CrO₆Y₂ [I4̄2m, No. 121]; r²SCAN shifted to the HSE06 gap; E_onset (direct absorption, α = 1/μm): 3.97 eV; calculated absorption edge offset above E_g: 0.28 eV; E_onset (direct absorption, α = 10/μm): 4.14 eV; absorption coefficient at 589 nm from direct transitions: 0.00 per μm; theoretical maximum power conversion efficiency of a 0.5 μm thick solar cell from direct absorption: 0.0 %
C₁₁H₁₃BrO₃ [C2, No. 5]; r²SCAN+rVV10 shifted to the HSE06 gap; E_onset (direct absorption, α = 1/μm): 5.07 eV; calculated absorption edge offset above E_g: 0.01 eV; E_onset (direct absorption, α = 10/μm): 5.16 eV; absorption coefficient at 589 nm from direct transitions: 0.00 per μm; theoretical maximum power conversion efficiency of a 0.5 μm thick solar cell from direct absorption: 0.0 %
BaClO₄Tc [C2/m, No. 12]; r²SCAN shifted to the HSE06 gap; E_onset (direct absorption, α = 1/μm): 3.24 eV; calculated absorption edge offset above E_g: 0.34 eV; E_onset (direct absorption, α = 10/μm): 3.47 eV; absorption coefficient at 589 nm from direct transitions: 0.00 per μm; theoretical maximum power conversion efficiency of a 0.5 μm thick solar cell from direct absorption: 2.6 %
AsBiMg₂O₆ [Cmcm, No. 63]; r²SCAN shifted to the HSE06 gap; E_onset (direct absorption, α = 1/μm): 4.93 eV; calculated absorption edge offset above E_g: 0.08 eV; E_onset (direct absorption, α = 10/μm): 5.43 eV; absorption coefficient at 589 nm from direct transitions: 0.00 per μm; theoretical maximum power conversion efficiency of a 0.5 μm thick solar cell from direct absorption: 0.0 %
ErFMoO₄ [P2₁/c, No. 14]; r²SCAN shifted to the HSE06 gap (remark: 4f levels left out); E_onset (direct absorption, α = 1/μm): 5.37 eV; calculated absorption edge offset above E_g: 0.13 eV; E_onset (direct absorption, α = 10/μm): 5.43 eV; absorption coefficient at 589 nm from direct transitions: 0.00 per μm; theoretical maximum power conversion efficiency of a 0.5 μm thick solar cell from direct absorption: 0.0 %
Cs₂HoLuS₄ [P3̄m1, No. 164]; r²SCAN+rVV10 shifted to the HSE06 gap (remark: 4f levels left out); E_onset (direct absorption, α = 1/μm): 3.81 eV; calculated absorption edge offset above E_g: 0.77 eV; E_onset (direct absorption, α = 10/μm): 3.95 eV; absorption coefficient at 589 nm from direct transitions: 0.00 per μm; theoretical maximum power conversion efficiency of a 0.5 μm thick solar cell from direct absorption: 0.2 %
B₂O₆Sr₃ [Pnnm, No. 58]; r²SCAN shifted to the HSE06 gap; E_onset (direct absorption, α = 1/μm): 6.10 eV; calculated absorption edge offset above E_g: 0.80 eV; E_onset (direct absorption, α = 10/μm): 6.52 eV; absorption coefficient at 589 nm from direct transitions: 0.00 per μm; theoretical maximum power conversion efficiency of a 0.5 μm thick solar cell from direct absorption: 0.0 %
ClO₈Pr₃Si₂ [C2/c, No. 15]; r²SCAN shifted to the HSE06 gap (remark: 4f levels left out); E_onset (direct absorption, α = 1/μm): 7.07 eV; calculated absorption edge offset above E_g: 0.30 eV; E_onset (direct absorption, α = 10/μm): 7.39 eV; absorption coefficient at 589 nm from direct transitions: 0.00 per μm; theoretical maximum power conversion efficiency of a 0.5 μm thick solar cell from direct absorption: 0.0 %